DFT results

B2O2S in P63/m / r2SCAN+rVV10 / density 1.85 g cm⁻³ / signed distance to the hull of all other phases (positive above) 53 meV/atom / crystal binding energy relative to isolated atoms 6.10 eV per atom